We ran hybrid DFT (HSE06) on TaMoAuAl$_{5}$ (Pmm2, no. 25) and found that its lowest Γ-point phonon frequency excluding acoustic modes (imaginary reported as negative) is 86.94 cm-1.
We ran GAM on Mg$_{3}$CdPbSeTe$_{4}$ (Cm, no. 8) and found that its lowest Γ-point phonon frequency excluding acoustic modes (imaginary reported as negative) is 27.97 cm-1, its relative permittivity ε$_{r}$ (electronic contribution, averaged over directions) is 6.539 and its direction-averaged n(0) is 2.557.
We ran MACE-MPA-0 (machine-learned potential) on Ca$_{2}$Zr$_{2}$N$_{5}$ (P4/mmm, no. 123) and found that its lowest Γ-point phonon frequency excluding acoustic modes (imaginary reported as negative) is 98.96 cm-1.
We ran DFT (PBEsol) on Pd$_{5}$Li$_{2}$Sb (I4/mmm, no. 139) and found that its lowest Γ-point phonon frequency excluding acoustic modes (imaginary reported as negative) is 85.75 cm-1.
When Hf$_{2}$Sn (I4/mmm, no. 139) is calculated with DFT (PBEsol), the lowest Γ-point phonon frequency excluding acoustic modes (imaginary reported as negative) is 145.8 cm-1.
We ran DFT (PBEsol) on Ba$_{2}$UCuS$_{6}$ (Fm$\bar{3}$m, no. 225) and found that its lowest Γ-point phonon frequency excluding acoustic modes (imaginary reported as negative) is -72.17 cm-1.
We ran r²SCAN+D3(BJ) on C$_{14}$H$_{12}$F$_{12}$I$_{2}$N$_{2}$ (P$\bar{1}$, no. 2) and found that its lowest Γ-point phonon frequency excluding acoustic modes (imaginary reported as negative) is 27.21 cm-1.
We ran DFT (PBEsol) on Zr2Sn (P4/nmm) and found that its lowest Γ-point phonon frequency excluding acoustic modes (imaginary reported as negative) is 78.10 cm-1.
We ran Stillinger-Weber (force field) on Cd3Hg3S2Se4 (P3m1) and found that its lowest Γ-point phonon frequency excluding acoustic modes (imaginary reported as negative) is 27.72 cm-1.
We ran PET-OMAD-S+D3(BJ) (machine-learned potential) on La$_{2}$SiBr$_{2}$ (P$\bar{3}$m1, no. 164) and found that its lowest Γ-point phonon frequency excluding acoustic modes (imaginary reported as negative) is 63.86 cm-1.
When Pd$_{2}$NiSn (P4/nmm, no. 129) is calculated with DFT (r2SCAN), the lowest Γ-point phonon frequency excluding acoustic modes (imaginary reported as negative) is 83.65 cm-1.
When RbZn$_{4}$As$_{3}$ (P4/mmm, no. 123) (+1% biaxial strain in the (001) plane, other dimensions held) is calculated with MACE-MPA-0 (machine-learned potential), the lowest Γ-point phonon frequency excluding acoustic modes (imaginary reported as negative) is 37.30 cm-1.
When AgCu$_{2}$BiSe$_{4}$ (I$\bar{4}$2m, no. 121) is calculated with hybrid DFT (HSE06), the lowest Γ-point phonon frequency excluding acoustic modes (imaginary reported as negative) is 33.78 cm-1.
When WCo$_{2}$Zn (P4/mmm, no. 123) is calculated with DFT (PBEsol), the lowest Γ-point phonon frequency excluding acoustic modes (imaginary reported as negative) is 138.8 cm-1.
When Mn$_{2}$V$_{2}$Se$_{3}$S$_{3}$ (Pm, no. 6) is calculated with MACE-MPA-0 (machine-learned potential), the lowest Γ-point phonon frequency excluding acoustic modes (imaginary reported as negative) is 81.23 cm-1.
When LuSb2O4Cl (P4/mmm) is calculated with SevenNet-l3i5 (machine-learned potential), the lowest Γ-point phonon frequency excluding acoustic modes (imaginary reported as negative) is 64.02 cm-1.
We ran DFT (PBEsol) on TiV$_{5}$ (Cmmm, no. 65) and found that its lowest Γ-point phonon frequency excluding acoustic modes (imaginary reported as negative) is 106.7 cm-1.
We ran SevenNet-0 (machine-learned potential) on Fe4PtNi5 (C2/m) and found that its lowest Γ-point phonon frequency excluding acoustic modes (imaginary reported as negative) is 67.67 cm-1.
We ran DFT (PBEsol) on InAlS3 (P63/mmc) (+2% biaxial strain in the (10-10) plane) and found that its lowest Γ-point phonon frequency excluding acoustic modes (imaginary reported as negative) is -93.63 cm-1.
When LiFeS$_{2}$ (I$\bar{4}$2d, no. 122) is calculated with PET-OMat-S (machine-learned potential), the lowest Γ-point phonon frequency excluding acoustic modes (imaginary reported as negative) is 89.47 cm-1.
We ran DFT (PBEsol) on Ti$_{4}$VAl$_{3}$ (I4/mmm, no. 139) and found that its lowest Γ-point phonon frequency excluding acoustic modes (imaginary reported as negative) is 148.0 cm-1.
When CdPtSn (F-43m) is calculated with hybrid DFT (HSE06), the lowest Γ-point phonon frequency excluding acoustic modes (imaginary reported as negative) is 133.8 cm-1.
We ran DFT (PBEsol) on NbVN (P4/nmm, no. 129) and found that its lowest Γ-point phonon frequency excluding acoustic modes (imaginary reported as negative) is 145.6 cm-1.
We ran PET-MAD-S 1.6 (machine-learned potential) on WMoRu$_{5}$Ag (Amm2, no. 38) and found that its lowest Γ-point phonon frequency excluding acoustic modes (imaginary reported as negative) is 92.21 cm-1.
We ran PET-OMat-S (machine-learned potential) on Ga$_{6}$Se$_{3}$S$_{2}$ (R$\bar{3}$m, no. 166) and found that its lowest Γ-point phonon frequency excluding acoustic modes (imaginary reported as negative) is 30.89 cm-1.
When Gd$_{3}$Te$_{2}$F$_{4}$ (I4/mmm, no. 139) is calculated with DFT (PBEsol), the lowest Γ-point phonon frequency excluding acoustic modes (imaginary reported as negative) is 35.39 cm-1.
When CrRh6Ag (P4/mmm) is calculated with SevenNet-l3i5 (machine-learned potential), the lowest Γ-point phonon frequency excluding acoustic modes (imaginary reported as negative) is 98.29 cm-1.
We ran MACE-MPA-0 (machine-learned potential) on NbMoSn$_{2}$S$_{8}$ (C2/m, no. 12) and found that its lowest Γ-point phonon frequency excluding acoustic modes (imaginary reported as negative) is -106.1 cm-1.
When Nb2CSe2 (R-3m) (started as R-3m) is calculated with optB88-vdW, the lowest Γ-point phonon frequency excluding acoustic modes (imaginary reported as negative) is 105.2 cm-1.
When Hf$_{5}$Pd$_{2}$ (I4/mmm, no. 139) is calculated with PET-OMat-S (machine-learned potential), the lowest Γ-point phonon frequency excluding acoustic modes (imaginary reported as negative) is 52.04 cm-1.
When AgCd$_{2}$InSe$_{4}$ (Cm, no. 8) is calculated with PET-MAD-S 1.6 (machine-learned potential), the lowest Γ-point phonon frequency excluding acoustic modes (imaginary reported as negative) is 17.73 cm-1.
We ran hybrid DFT (HSE06) on NbCoNi (Cmcm, no. 63) and found that its lowest Γ-point phonon frequency excluding acoustic modes (imaginary reported as negative) is 126.6 cm-1.